Computed values

## gallium(III) nitride, arsenic–iron defect pair (As(N)–Fe(Ga)), charge -1, spin 2, about C1 symmetry, nucleus: Ga with 4 N at 1.90 to 1.96 Å, 3.23 Å from the atom with the most spin
r²SCAN on HSE06 geometries results
⁶⁹Ga quadrupole coupling constant: -12.4 MHz
Voronoi atomic spin population ρ: 0.008 electrons